First-principles data

Calculations on RaPbSn (P3m1) with r2SCAN meta-GGA yield an electron effective mass in the ab plane of 0.11 mₑ and an electron effective mass me* along the c direction of 0.18 mₑ. Calculations on Ag3Cr(PO4)2 (#12) with r2SCAN+U yield an electron effective mass me* along the c direction of 0.55 mₑ, an effective mass of electrons normal to the (100) plane of 0.60 mₑ and an electron effective mass along b of 0.78 mₑ. With r2SCAN+rVV10, we obtain for K2Tl2SnBr6 (#12) a me* at 12° from the ab-plane normal of 0.36 mₑ, an electron effective mass along b of 0.39 mₑ and an electron effective mass at 12° from the a axis of 1.7 mₑ. Calculations on SrSeO3 (strontium selenite) (#14) with r2SCAN+rVV10 yield an electron effective mass me* along the c direction of 1.6 mₑ, an electron effective mass along b of 2.6 mₑ and an effective mass of electrons normal to the (100) plane of 15 mₑ. With r2SCAN meta-GGA, we obtain for Li3Sc3SiS8 (#166) an electron effective mass in the ab plane of 0.32 mₑ and an electron effective mass me* along the c direction of 2.2 mₑ. Calculations on C26H30Cl2F2N4O2Pd (#2) with r2SCAN+rVV10 yield an electron effective mass at 20° from [101] of 6.5 mₑ, an electron effective mass at 7° from [10−1] of 19 mₑ and an electron effective mass m* along a direction tilted 5° from the reciprocal axis b* of 29 mₑ. With r2SCAN meta-GGA, we obtain for ordered Mg0.125Zn0.875O (#156) an electron effective mass in the ab plane of 0.24 mₑ and an electron effective mass me* along the c direction of 0.24 mₑ. With r2SCAN meta-GGA, we obtain for NaNbF5 (#15) an electron effective mass me* along the c direction of 2.6 mₑ. Calculations on AuIn5Se8 (#5) with r2SCAN+rVV10 yield an electron effective mass at 8° from [101] of 0.093 mₑ, an electron effective mass at 8° from [10−1] of 0.11 mₑ and an electron effective mass along b of 0.16 mₑ. Calculations on Cs2SnW3O12 (#5) with r2SCAN meta-GGA yield an electron effective mass along b of 2.2 mₑ and a me* at 21° from the ab-plane normal of 3.0 mₑ. With r2SCAN meta-GGA, we obtain for ordered LiTa0.5Nb0.5Se2 (#187) an electron effective mass in the ab plane of 0.69 mₑ and an electron effective mass me* along the c direction of 0.46 mₑ. Calculations on WO3 (tungstia) (#185) with r2SCAN meta-GGA yield an electron effective mass in the ab plane of 3.3 mₑ and an electron effective mass me* along the c direction of 0.37 mₑ. In the lab, WO3 (P21/c) shows an electron mass of 0.9 m_e (298 K, approximate value).